DFT results

hybrid DFT (HSE06) gives Bi2O2Te [P-3m1, #164] a calculated band gap of 1.18 eV. r2SCAN+U predicts that Tl2CuNiCl6 (thallium copper nickel chloride) [I4/m, #87] has a net moment of 0.00 μB/atom. r2SCAN+rVV10 predicts that Cs2Mn7As4Te2 [Fmm2] has an energy of formation of -0.65 eV/atom. r2SCAN+rVV10 predicts that PaNS [P4/nmm, #129] (treated as non-magnetic) has a bulk modulus of 163 GPa. r2SCAN+rVV10 gives PbNi2TeO6 [Cmcm, #63] a volume of 13.8 Å³/atom. DFT (PBEsol) gives RbNaZrF6 (rubidium sodium zirconium fluoride) [P4/nmm, #129] a density of 3.21 g/cm³. DFT (r2SCAN) predicts that YCd2 intermetallic [P6/mmm, #191] has a net moment of 0.07 μB/atom. DFT (r2SCAN) predicts that BaYCuCoO5 [P4mm, #99] has an energy of formation of -2.29 eV/atom. DFT (PBE) gives AcCdTl intermetallic [P63mc, #186] an energy of formation of -0.38 eV/atom. r2SCAN+rVV10 predicts that RbAgMn3Se4 (rubidium silver manganese selenide) [Cmm2, #35] has a volume of 27.9 Å³/atom. DFT (r2SCAN) gives CuRu2O6 (copper ruthenium oxide) [P42/mnm, #136] a growth of the moments for 1% more volume of 2.91 %. the RPA on formation and cohesion (on PBEsol's orbitals) predicts that SeO2 [Ama2, #40] has a formation energy by the RPA of -0.71 eV per atom and a cohesive energy by the RPA of 3.08 eV per atom. Experiment gives SeO2 (P42/mbc) a formation enthalpy of -225.35 kJ/mol (298 K). DFT (r2SCAN) predicts that hexagonal CsNiF3 [P63/mmc, #194] has a density of 4.72 g/cm³, an energy above competing phases of 5 meV/atom and a cohesive energy of 4.18 eV/atom. DFT (PBE) predicts that NaTiH5 (sodium titanium hydride) [P4/n, #85] has an energy of formation of -0.23 eV/atom. DFT (PBEsol) gives CsPaSe3 (cesium protactinium selenide) [Pm-3m, #221] a rise of pressure for each kelvin at fixed volume and 300 K by PBEsol of 0.74 MPa/K. DFT (PBE) predicts that LiMn2FeF8 (lithium manganese iron fluoride) [Immm, #71] has a net moment of 0.42 μB/atom.